DFT results

Compound  Space group  Case  Functional  Remark  Result
GaN(0001), with OH on three in four of the top Ga atoms and H2O on the rest  -  reaction O-H* + Hf(NMe2)4 → O-Hf(NMe2)3* + HNMe2 (first ligand exchange), 1.05 nm² cell  transition-state theory on rev-vdW-DF2//r²SCAN+rVV10  r2SCAN+rVV10 missed its lab check on barriers; a barrierless path may exist; a lower path may exist; the polar slab has an unscreened field  log10[k(100 °C)/s⁻¹], starting from the adsorbed state 8.6; log10[k(200 °C)/s⁻¹], starting from the adsorbed state 9.5; log10[k(300 °C)/s⁻¹], starting from the adsorbed state 10.1; log10[k(400 °C)/s⁻¹], starting from the adsorbed state 10.5
bare alpha-Al2O3 (0001)  -  C atom (in C2H5; bonded to 3 H and C) of reacted GaEt3 (split into C4H10Ga (on Al and O) and C2H5 (on Al)), coverage 0.73 per nm²  HSE06 ΔSCF on r²SCAN+rVV10 geometries  its lab check passed, but had no case like this; other products may be lower  C 1s binding energy (referenced to the vacuum level of the adsorbate-free surface, calibrated to one measured line) 289.13 eV
substrate-free GeO2 film (tetragonal rutile, P42/mnm) with (110) orientation and 4 layers of cations  -  2×1 cell, with 1 NH3 taken up on each face per 36 Å² cell  one-shot HSE06 on r²SCAN+rVV10 orbitals and geometries  not checked against measurements; sensitive to the arrangement of H  ΔIP vs. bare film (bulk VBM reference, mean of both surfaces) -2.66 eV
Si (elemental silicon)  -  Nb substitutional, net spin 0 μB at charge +1 and 1 μB at charge 0  HISS  such values missed their lab check  Franck–Condon shift d_FC in charge state +1, from the geometry of charge state 0 0.17 eV; Franck–Condon shift d_FC in charge state 0, from the geometry of charge state +1 0.52 eV
adjacent Se vacancies in the same plane of free-standing monolayer 1T-PtSe2  -  -  dielectric-dependent range-separated hybrid r²SCAN  such values missed their lab check  double acceptor level (−1/−2) above E_v 2.60 eV; double acceptor level (−1/−2) below E_c -0.12 eV; charge-state transition energy E(-1/-2) on the absolute vacuum scale -3.84 eV
cyclo[CCHCHCHCHCH] adsorbed on Pt(111)  -  -  r²SCAN+rVV10//rev-vdW-DF2  the same calculation in rev-vdW-DF2 missed its lab check  formation energy relative to CH4(g) and H2(g) 6.07 eV
gaseous ScOF⁺  -  doublet, cation of: fluorooxoscandium  ωB97X-D3(BJ)  -  scandium–oxygen distance 1.852 Å; scandium–fluorine distance 1.761 Å; bond angle ∠(F–Sc–O) 112 deg
tetragonal (P42/nmc) Hf0.75Zr0.25O2:Sr with Sr at a cation-site fraction of 3.12% and compensating V_O at an O-site fraction of 1.56%  -  stress-free, one quasi-random Hf23Zr8SrO63 cell  DFT (PBEsol)  not checked against measurements; the tetragonal cell is distorted, and is tetragonal only on average  min(a_pc, b_pc, c_pc) 5.089 Å; intermediate pseudocubic lattice constant 5.098 Å; longest pseudocubic axis 5.127 Å
zinc blende GaN with As on 8.33% of the anion sites  -  stress-free, Ga48N44As4 cell  r2SCAN meta-GGA  not checked against measurements  a-axis length 4.591 Å
bare W(110)  -  ordered monolayer of the amine C6H7N (R-NH2 → RNH2*, R = phenyl), 4.04 molecules per nm², 2 per cell  BEEF-vdW on rev-vdW-DF2 geometries  this kind of calculation missed its lab check; such changes were mostly too negative  change in work function after coating (Δφ) -2.05 eV
bare, unpassivated (110) RuAl  -  C atom (bonded to 3 H and Si; one of 6 alike) of intact adsorbed SiMe3(NHSiMe3), coverage 1.00 per nm²  r²SCAN on r²SCAN+rVV10 geometries  at best metastable, as a reacted form is lower; the hole is probably overscreened in this small cell; a charge-transfer final state, so the main line may lie higher  Bader charge of C with the core hole (hole charge included) -1.42 e; change in adsorbate Bader electron population from the ground state to the core-hole state (overestimates electron transfer) 0.54
α-cristobalite SiO2(101) with 4.9 single silanols per nm²  -  N atom (in C12H33N4Ti; bonded to 2 C and Ti; N-C 1.45 to 1.46 Å, N-Ti 1.90 Å; one of 2 alike) of reacted Ti(NEtMe)4 (turned into C12H33N4Ti (with H from the slab, on O)), coverage 0.61 per nm²  r²SCAN on r²SCAN+rVV10 geometries  other products may be lower  ground-state Bader charge of N -1.21 e; Bader charge of N with the core hole (hole charge included) -1.18 e; change in adsorbate Bader electron population from the ground state to the core-hole state (overestimates electron transfer) 0.10; range of initial-state N 1s core-level shifts among like atoms (max − min) 0.10 eV
hydroxylated monoclinic HfO2(-111), with 2.3 terminal OH and 2.3 bridging OH per nm²  -  O atom (in C2H7HfO3; bonded to C and Hf, and to Hf of the surface; one of 2 alike) of the adsorbed product of the step O-Hf(OMe)3* + H2O → O-Hf(OH)(OMe)2* + MeOH (earlier: Hf(OMe)4 monomer binds at O-H and loses OMe as MeOH), coverage 0.76 per nm²  PBEsol ΔSCF on r²SCAN+rVV10 geometries  not checked against measurements; the product may have lower forms  change in oxygen 1s binding energy from that of oxygen bonded to carbon and hafnium in hafnium(IV) methoxide vapour 0.02 eV
pair of neutral Mg and Mn atoms in vacuum  -  lowest electronic state found, spin-unrestricted  scalar-relativistic ωB97M-V  unlike r2SCAN's  twice the total spin projection (2S_z) at 1.1 Å 3
anatase TiO2:Nd,F (1 Nd replacing Ti, 1 F replacing O, 8-formula-unit cell)  -  lowest arrangement found, stress-free, space group Cm  r²SCAN+rVV10  not checked against measurements  smallest unit-cell parameter 3.769 Å; intermediate lattice parameter 3.784 Å; largest of the lattice constants a, b and c 10.283 Å; formula-unit volume 36.65 Å^3; Δr_max from ideal atomic positions 0.81 Å
gas-phase reaction RuF3 + SiH4 → RuHF2 + SiH3F  -  -  ωB97M-V//PBE0-D3(BJ)  not checked against measurements  ΔH(298 K) of reaction -159.5 kJ/mol; reaction Gibbs energy, Δ_rG, at T = 298 K and p = 1 bar -162 kJ/mol; reaction Gibbs energy, Δ_rG, at T = 500 K and p = 1 bar -163 kJ/mol; reaction Gibbs energy, Δ_rG, at T = 700 K and p = 1 bar -165 kJ/mol
AlN (aluminium nitride)  -  pair made of an Al vacancy and a C-on-N substitution, charge -2, atom: Al with 3 N at 1.88 to 1.95 Å and 1 C at 1.92 Å, 1.9 Å from the defect  PBEsol ΔSCF on r²SCAN geometries  such values missed their lab check, which had only other elements  Al 2p core-level shift relative to the perfect crystal -1.32 eV
interstitial O2 molecule in 1:3:2 amorphous In-Ga-Zn oxide (ratio In:Ga:Zn)  -  at a site beside a void where it rests at charge 0 as a triplet O2 molecule, with O bonded to no metal, and O bonded to no metal, Fermi level at the conduction band minimum, against O2 gas  DD-PBE0  a learned potential made the glass; not checked against measurements, and a related check on crystals missed; without dispersion; one site in one model  formation energy of the defect in the 0 charge state 0.77 eV; formation energy of the defect in the -1 charge state -0.20 eV; formation energy of the defect in the -2 charge state -1.15 eV
fcc Ir  Fm-3m  B migration by the interstitial mechanism, path: the lowest for long-range travel  DFT (PBEsol)  this method missed its lab check  migration barrier at a hydrostatic volumetric strain of -1.5% 2.555 eV; migration barrier at a hydrostatic volumetric strain of +1.5% 2.336 eV; migration energy at -2% biaxial strain in the (111) plane for the most favorable orientation 2.375 eV; activation energy for migration in the most favorable orientation, uniaxially stressed along [100] to -1% strain 2.467 eV; activation energy for migration in the most favorable orientation, uniaxially stressed along [100] to +1% strain 2.404 eV
amorphous indium-gallium oxide (1:2 In:Ga)  -  O atom (neighbours Ga at 1.81 Å (which has 4 O), Ga at 1.91 Å (4 O), In at 2.14 Å (5 O); 2.56 Å from the defect) at an O vacancy holding one H (charge +1; as H on metal; the missing O was bonded to 1 In and 2 Ga; nearest metals Ga at 1.9 Å, Ga at 2.0 Å, In at 2.3 Å, In at 3.3 Å and Ga at 3.5 Å)  LAK ΔSCF on r²SCAN geometries  not checked against measurements; a learned potential made the glass; without the cell's charged background, about 0.2 eV higher per unit of positive charge  O 1s chemical shift in binding energy, referenced to the average of all O sites in the defect-free film 0.34 eV
nitrogen incorporated in place of oxygen in a low-density amorphous InGaZnO4 network (mass density 5.24 g/cm³)  -  -  HSE06 (relaxed in HSE06)  a learned potential made the glass; not checked against measurements, and a related check on crystals missed  SD of the (+1/-1) CTL over sites 0.23 eV; SD of the (+1/0) CTL over sites 0.36 eV; SD of the (0/-1) CTL over sites 0.35 eV; site-to-site spread (1σ) in the (+1/-1) defect level position above E_v 0.25 eV; site-to-site spread (1σ) in the (+1/0) defect level position above E_v 0.37 eV; site-to-site spread (1σ) in the (0/-1) defect level position above E_v 0.36 eV
the reaction Si2H6* → 2 SiH3* on Si-terminated IrSi(011) (axes b < a < c)  -  -  RPBE//rev-vdW-DF2  it probably has a faster way to split; only an estimate, as no saddle converged; further bonds break past the saddle; the reactant is unbound in this method, so this means little  barrier height from the adsorbed reactant to the transition state 0.74 eV
wurtzite ZnO with Mg on 50% of the cation sites  -  (0001) film at -3% biaxial strain, one quasi-random Zn24Mg24O48 cell, lowest unconstrained path found for polarization reversal in 48 formula units  DFT (PBEsol)  not checked against measurements  ferroelectric switching barrier 60.1 meV per formula unit
Rh(111) (clean surface)  -  F atom (in F5Mo; bonded to Mo, and to Rh of the surface; F-Mo 1.94 Å, F-surface Rh 2.27 Å; one of 2 alike) of the adsorbed product of the step MoF6 → MoF5* + F*, coverage 1.01 per nm²  r²SCAN ΔSCF on r²SCAN+rVV10 geometries  its lab check passed, but had no case like this; the product may have lower forms  F 1s BE (vs. E_F, one-point calibration to experiment) 683.77 eV